formula  symmetry  system  method  remark  result
TiCrP  P-62m  (10-10) surface, 11.1 Å film  r²SCAN  doubtful  vacuum work function 3.96 eV
PtPd5Si3  Amm2  (010) surface, 5.6 Å film  r²SCAN  -  average DOS within approximately ±0.2 eV of the Fermi level 0.275 states/eV per atom
(1 0 0) LaNi2Ge2 surface  I4/mmm, tetragonal  8.3 Å film  GGA-PBEsol  -  average distance from each atom to its closest neighbor 2.449 Å; slab thickness between the outermost nuclei 6.601 Å; minimum distance between any two atoms 2.314 Å
Be2AlNi3  P-3m1  -  GGA-PBE  -  mass density 6.055 g/cm^3; average distance from each atom to its closest neighbor 2.299 Å; lattice parameter a 3.838 Å; unit cell dimension c 4.753 Å; mean bond length at the Be site for 8-fold coordination 2.346 Å; mean bond length at the Al site for 8-fold coordination 2.388 Å